Simulation summary

[r²SCAN+rVV10 with HSE06 band edges] BiS2 (C2/m), P on S's site, site 4i at 0.42 0 0.47, in the growth that favours it most (remark: further charges may be stable): formation energy in the +3 charge state with the Fermi level at the valence band maximum = 0.52 eV, formation energy in the +2 charge state with the Fermi level at the valence band maximum = 1.15 eV, formation energy in the +1 charge state with the Fermi level at the valence band maximum = 1.56 eV, formation energy in the -1 charge state with the Fermi level at the valence band maximum = 2.66 eV
[HSE] Ba₂LaNb₀.₂₅Bi₀.₇₅O₆ (C2/m), chemically disordered alloy: calculated energy band gap = 3.70 eV
[HSE] B4 zinc oxide, nearest-neighbor F_{O}–Cu_{Zn} pair: E(+/0) - E_VBM = 2.11 eV, E_CBM - E(+/0) = 0.43 eV
[HSE] ordered Sc₀.₁₂₅Ga₀.₈₇₅N (Cm), Si_{Ga}, site 4b at 0.25 0.25 0.5: E(+/0) - E_VBM = 3.36 eV, E_CBM - E(+/0) = 0.03 eV
[r²SCAN] α-aluminum oxyhydroxide, V_{O}⁰, site 4c at 0.45 0.25 0.3, O-rich: unrelaxed formation energy E_f = 7.10 eV, total moment difference (final − initial) = 0.0 μB
[r²SCAN+U] CoTiO3 (R-3), neutral O vacancy, O-rich: formation energy E_f = 5.80 eV
[r²SCAN with HSE06 band edges] ZnGaAlO₄ (Imma), Ga_{Al}, in the growth that favours it most: E_form (E_F at midgap) = 0.08 eV
[HSE] LiBa₂Cu₃O₆ (Fmmm), (001) slab, outermost layer 2 Ba, subsurface 2 O, from the bulk band edges (remark: The ionisation energy lies outside the usual range, so it may be wrong): E_vac − E_VBM = 1.31 eV